Simulation summary

r2SCAN+rVV10 run on mackinawite (FeS) finished: mean coefficient of linear thermal expansion at 100 K = 8.0 10⁻⁶/K, mean coefficient of linear thermal expansion at 200 K = 11.7 10⁻⁶/K, mean coefficient of linear thermal expansion at room temperature = 12.9 10⁻⁶/K, mean coefficient of linear thermal expansion at 400 K = 13.5 10⁻⁶/K, mean coefficient of linear thermal expansion at 500 K = 13.7 10⁻⁶/K, mean coefficient of linear thermal expansion at 700 K = 14.0 10⁻⁶/K; vs expt.: FeS (phase not stated): linear thermal expansion coefficient 22.1 10⁻⁶/K (293 to 1273 K)
DFT-r2SCAN run on monoclinic NaHSeO₄ in P2₁/c, monoclinic finished: per-axis rms displacement of Na atoms from equilibrium at 0 K = 0.069 Å, per-axis rms displacement of H atoms from equilibrium at 0 K = 0.132 Å, per-axis rms displacement of Se atoms from equilibrium at 0 K = 0.043 Å, per-axis rms displacement of O atoms from equilibrium at 0 K = 0.069 Å
r2SCAN+U and HSE06 run on BiNi2ScO6 in R3 (remark: signs depend on the cell's orientation) finished: piezoelectric modulus d11 = -0.2 pC/N, piezoelectric modulus d14 = -0.5 pC/N, piezoelectric modulus d15 = -3.4 pC/N, piezoelectric modulus d22 = -1.3 pC/N, piezoelectric modulus d31 = -0.5 pC/N, piezoelectric modulus d33 = 3.5 pC/N
DFT-r2SCAN run on CrB-type CaSi in Cmcm, orthorhombic finished: αV/3 at room temperature = 12.9 10⁻⁶/K, average linear thermal expansion coefficient between 300 and 1000 K = 13.8 10⁻⁶/K, fully quasi-harmonic thermal expansion coefficient at room temperature = 13.7 10⁻⁶/K, Grüneisen parameter γ at room temperature = 1.33, thermal pressure slope αV·KT at room temperature = 2.1 MPa/K, relative volume increase due to zero-point motion = 0.64 % of volume